thermal atomic layer deposition of CoSi<sub>2</sub> on Co/Si-terminated CoSi<sub>2</sub>(110) using Co(Me-amd)2 followed by SiH<sub>2</sub>I<sub>2</sub>, doses: 10 Pa for 2 s then 100 Pa for 10 s, with 5 s purges, Me-amd: N,N'-dimethylacetamidinate / a mean-field microkinetic model on RPBE//rev-vdW-DF2 (worse than guessing on published processes) (remark: this model missed its lab check; the model has no sink for the precursor's carbon, so any that stays limits growth; some by-products' volatility is assumed; no growth of CoSi2; that may be false, as this functional puts deposition too far uphill; not yet steady) / net Co GPC at 400 °C 0.0053 atoms/nm² / net Si GPC at 400 °C 0.011 atoms/nm²